DFT results

Calculations on an O atom (in OH; bonded to H, and to Hf of the surface; accepting an H bond from O) of reacted H2O (split into OH (on Hf) and H (on O)) on HfO₂(-111) (monoclinic, clean surface) (surface coverage 0.76 nm⁻²) with r2SCAN ΔSCF on r2SCAN+rVV10 geometries (remark: not checked against measurements; other products may be lower) yield a XPS chemical shift of O 1s vs. O bonded to 2 H in H₂O(g) of -3.79 eV, an O 1s CLS in the initial-state approximation, relative to O bonded to 2 H in an isolated H₂O molecule of -0.60 eV and a final-state relaxation contribution to the O 1s chemical shift from oxygen bonded to 2 hydrogen atoms in the free H₂O molecule of -3.19 eV.